| compound | symmetry | system | method | remark | result |
|---|---|---|---|---|---|
| Mo | Im-3m | unsupported (110) film with a thickness of 1.78 nm, made, 8 atomic layers, with 7.1 N atoms/nm² adsorbed in an ordered layer on the top face, 300 K, current along [001] | r2SCAN | not checked against measurements | ballistic conductance per width 20.2 G₀/nm; ballistic conductance per cross-sectional area 0.877 ×10¹⁵ S/m²; ratio to the bulk's ballistic conductance per area 0.712; ratio to the bulk's conductivity (at the same constant relaxation time) 0.545; ratio to the clean film's ballistic conductance (along the same crystal direction) 0.654 |
| CoSi2 | Fm-3m | unsupported (110) film with a thickness of 0.75 nm, made, 4 atomic layers, 300 K, current along [1-10] | r2SCAN | not checked against measurements | ballistic conductance per width 7.26 G₀/nm; ballistic conductance per cross-sectional area 0.748 ×10¹⁵ S/m²; ratio to the bulk's ballistic conductance per area 0.937; ratio to the bulk's conductivity (at the same constant relaxation time) 0.571 |
| NiSi | Pnma | unsupported (010) film with a thickness of 1.84 nm, made, 11 atomic layers, with 3.5 F atoms/nm² adsorbed in an ordered layer on the top face, 300 K, current along [001] | r2SCAN | not checked against measurements | ballistic conductance per width 8.71 G₀/nm; ballistic conductance per cross-sectional area 0.368 ×10¹⁵ S/m²; ratio to the bulk's ballistic conductance per area 0.732; ratio to the bulk's conductivity (at the same constant relaxation time) 0.450; ratio to the clean film's ballistic conductance (along the same crystal direction) 0.836 |
| NiAl | Pm-3m | unsupported (100) film with a thickness of 1.29 nm, made, 9 atomic layers, both faces Al-terminated, with 6.1 H atoms/nm² adsorbed in an ordered layer on the top face, 300 K, current along [011] | PBEsol on rescaled r2SCAN geometries | not checked against measurements | ballistic conductance per width 14.9 G₀/nm; ballistic conductance per cross-sectional area 0.894 ×10¹⁵ S/m²; ratio to the bulk's ballistic conductance per area 0.867; ratio to the bulk's conductivity (at the same constant relaxation time) 0.749; ratio to the clean film's ballistic conductance (along the same crystal direction) 0.921 |
| CuAl2 | I4/mcm | unsupported (110) film with a thickness of 0.57 nm, made, 5 atomic layers, both faces Al-terminated and cut 1.35 Å above the next Al layer, 300 K, current along [1-1-1] | RPBE on rescaled r2SCAN geometries | not checked against measurements | ballistic conductance per width 7.79 G₀/nm; ballistic conductance per cross-sectional area 1.05 ×10¹⁵ S/m²; ratio to the bulk's ballistic conductance per area 1.08; ratio to the bulk's conductivity (at the same constant relaxation time) 0.782 |
| NiSi2 | Fm-3m | unsupported (111) film with a thickness of 0.31 nm, made, 3 atomic layers, both faces Si-terminated and cut 0.78 Å above the next Ni layer, 300 K, current along [1-21] | RPBE on rescaled r2SCAN geometries | not checked against measurements | ballistic conductance per width (Fermi level shifted by -0.2 eV) 3.02 G₀/nm; ballistic conductance per width (Fermi level shifted by -0.1 eV) 3.60 G₀/nm; ballistic conductance per width (Fermi level shifted by +0.1 eV) 4.32 G₀/nm; ballistic conductance per width (Fermi level shifted by +0.2 eV) 4.46 G₀/nm |
| Ru | P63/mmc | unsupported (11-20) film with a thickness of 0.95 nm, made, 7 atomic layers, 300 K, current along [1-100] | RPBE on rescaled r2SCAN geometries | not checked against measurements; functionals differ widely on its moments | ballistic conductance per width (Fermi level shifted by -0.2 eV) 9.49 G₀/nm; ballistic conductance per width (Fermi level shifted by -0.1 eV) 9.87 G₀/nm; ballistic conductance per width (Fermi level shifted by +0.1 eV) 10.1 G₀/nm; ballistic conductance per width (Fermi level shifted by +0.2 eV) 10.1 G₀/nm |
| Ir | Fm-3m | unsupported (100) film with a thickness of 0.19 nm, made, 1 atomic layer, 300 K, current along [011] | RPBE on rescaled r2SCAN geometries | not checked against measurements; the relaxation wasn't fully converged; functionals differ widely on its moments | ballistic conductance per width (Fermi level shifted by -0.2 eV) 8.30 G₀/nm; ballistic conductance per width (Fermi level shifted by -0.1 eV) 7.41 G₀/nm; ballistic conductance per width (Fermi level shifted by +0.1 eV) 7.42 G₀/nm; ballistic conductance per width (Fermi level shifted by +0.2 eV) 7.96 G₀/nm |
| Al3Sc | Pm-3m | free-standing 1.18 nm thick (111) film, 5 atomic layers, with 3.5 H atoms/nm² adsorbed in an ordered layer on the top face, 300 K, current along [1-21] | RPBE on rescaled r2SCAN geometries | not checked against measurements | ballistic conductance per width 4.74 G₀/nm; ballistic conductance per cross-sectional area 0.307 ×10¹⁵ S/m²; ratio to the bulk's ballistic conductance per area 0.553; ratio to the bulk's conductivity (at the same constant relaxation time) 0.301; ratio to the clean film's ballistic conductance (along the same crystal direction) 0.901 |
| Cu | Fm-3m | unsupported (111) film with a thickness of 1.24 nm, made, 6 atomic layers, with 9 H atoms/nm² adsorbed in an ordered layer on the top face, 300 K, current along [10-1] | RPBE on rescaled r2SCAN geometries | not checked against measurements | ballistic conductance per width 12.5 G₀/nm; ballistic conductance per cross-sectional area 0.762 ×10¹⁵ S/m²; ratio to the bulk's ballistic conductance per area 0.681; ratio to the bulk's conductivity (at the same constant relaxation time) 0.480; ratio to the clean film's ballistic conductance (along the same crystal direction) 0.667 |
| PtAl | P213 | unsupported (100) film with a thickness of 1.22 nm, made, 10 atomic layers, both faces Al/Pt-terminated and cut 0.92 Å above the next Al/Pt layer, 300 K, current along the less conductive in-plane <100> axis | PBEsol on rescaled r2SCAN geometries | not checked against measurements | ballistic conductance per width (Fermi level shifted by -0.2 eV) 4.74 G₀/nm; ballistic conductance per width (Fermi level shifted by -0.1 eV) 4.74 G₀/nm; ballistic conductance per width (Fermi level shifted by +0.1 eV) 5.67 G₀/nm; ballistic conductance per width (Fermi level shifted by +0.2 eV) 5.37 G₀/nm |
| Au | Fm-3m | unsupported (111) film with a thickness of 1.91 nm, made, 8 atomic layers, 300 K, current along [10-1] | PBEsol on rescaled r2SCAN geometries | not checked against measurements | ballistic conductance per width 22.7 G₀/nm; ballistic conductance per cross-sectional area 0.932 ×10¹⁵ S/m²; ratio to the bulk's ballistic conductance per area 1.01; ratio to the bulk's conductivity (at the same constant relaxation time) 0.965 |
| RuAl | Pm-3m | unsupported (111) film with a thickness of 1.12 nm, made, 13 atomic layers, both faces Al-terminated, with 6.5 Cl atoms/nm² adsorbed in an ordered layer on the top face, 300 K, current along [1-21] | PBEsol on rescaled r2SCAN geometries | not checked against measurements | ballistic conductance per width (Fermi level shifted by -0.2 eV) 12.1 G₀/nm; ballistic conductance per width (Fermi level shifted by -0.1 eV) 11.7 G₀/nm; ballistic conductance per width (Fermi level shifted by +0.1 eV) 10.5 G₀/nm; ballistic conductance per width (Fermi level shifted by +0.2 eV) 9.45 G₀/nm |
| WSi2 | I4/mmm | free-standing 0.68 nm thick (110) film, 3 atomic layers, with 5.6 H atoms/nm² adsorbed in an ordered layer on the top face, 300 K, current along [1-1-1] | PBEsol on rescaled r2SCAN geometries | not checked against measurements | ballistic conductance per width 5.92 G₀/nm; ballistic conductance per cross-sectional area 0.674 ×10¹⁵ S/m²; ratio to the bulk's ballistic conductance per area 4.02; ratio to the bulk's conductivity (at the same constant relaxation time) 1.83; ratio to the clean film's ballistic conductance (along the same crystal direction) 0.802 |
| Rh | Fm-3m | free-standing 1.33 nm thick (100) film, 7 atomic layers, 300 K, current along [001] | RPBE on rescaled r2SCAN geometries | not checked against measurements | ballistic conductance per width 31.0 G₀/nm; ballistic conductance per cross-sectional area 1.78 ×10¹⁵ S/m²; ratio to the bulk's ballistic conductance per area 0.765; ratio to the bulk's conductivity (at the same constant relaxation time) 0.594 |
| IrAl | Pm-3m | unsupported (110) film with a thickness of 0.64 nm, made, 3 atomic layers, with 7.9 Cl atoms/nm² adsorbed in an ordered layer on the top face, 300 K, current along [1-10] | PBEsol + non-self-consistent spin-orbit coupling on rescaled r2SCAN geometries | not checked against measurements; the adsorbed atoms are so close that they probably repel and overlap | ballistic conductance per width (Fermi level shifted by -0.2 eV) 3.84 G₀/nm; ballistic conductance per width (Fermi level shifted by -0.1 eV) 3.67 G₀/nm; ballistic conductance per width (Fermi level shifted by +0.1 eV) 3.05 G₀/nm; ballistic conductance per width (Fermi level shifted by +0.2 eV) 2.90 G₀/nm |